1. HfO2 (P42/nmc), (100) surface, 16.2 Å film: PW91 E_vac − E_CBM 2.18 eV; vs expt.: HfO2 (phase not stated): electron affinity = 2.5 eV